Within r²SCAN, the (10-10) facet of hexagonal titanium monosilicide (TiSi) in P63/mmc, no. 194 (11.8-Å-thick slab) is found to have a work function of 4.33 eV. A neutral Zn vacancy in Cd3HgZnSe5 in Cm (40-atom cell) was studied in DFT-LDA, where its computed widest gap near the Fermi level equals 0.231 eV and its computed gap between filled and empty levels equals 0.000 eV. the orthorhombic AuPtLa2(010) surface in Amm2, no. 38 (5.9-Å-thick slab) was studied in PET-OMat-S (machine-learned potential), where its surface energy equals 0.86 J/m2. trigonal SnMoSi in P3212, no. 153 was studied in r²SCAN, where its formation energy equals 0.07 eV/atom. ZrTa2Mo3C6 in P2/m was studied in GGA-PBEsol, where its formation energy equals -0.34 eV/atom. the tetragonal WNbO4(100) surface in I-4m2, no. 119 (8.0-Å-thick slab) was studied in GGA-PBE, where its work function equals 3.65 eV. The (11-20) surface of NaSbSeTe in R3m (4.2 Å film) was studied in PBE+D3(BJ), where its electron affinity equals 2.90 eV. rhombohedral Al2ScYN4 in R-3m, no. 166 was studied in GGA-PBEsol, where its volume equals 10.5 Å³/atom.